compound, space group, method, remark, result
SrAgSi, #119, DFT (r2SCAN), -, density of states within about 0.2 eV of the Fermi energy 0.606 states/eV per atom; orientationally averaged unscreened plasma frequency 2.812 eV; free-carrier plasma energy in the ab plane 2.562 eV; Drude plasma frequency for light polarized along c 3.254 eV; direction-averaged ρλ 24.91 10⁻¹⁶ Ω m²; product of resistivity and electron mean free path in the ab plane 25.12 10⁻¹⁶ Ω m²
Zn2GeSiP4, I-42m, DFT (PBEsol), -, average volume per atom 19.2 Å³ per atom
Sc3Sb2Te, P-3m1, SevenNet-0 (machine-learned potential), without LO-TO splitting, highest phonon wavenumber at q = 0 (without LO–TO splitting) 171 cm^-1
Ta4Mo3, #191, DFT (PBEsol), -, B_0 232 GPa
ScIrZn2, #139, optB88-vdW, -, density of states within about 0.2 eV of the Fermi energy 0.353 states/eV per atom; Fermi velocity averaged over the Fermi surface 6.526 10⁵ m/s
CaPtCu2, #160, PET-OMat-S (machine-learned potential), -, B_0 59 GPa
KCdBiCl6, #149, hybrid DFT (HSE06), -, theoretical energy gap 4.95 eV
ordered Mg0.4Hg0.2Zn0.4Se, #160, DFT (r2SCAN), doubtful, lattice contribution to the c-axis thermal conductivity at 300 K 0.646 W/m-K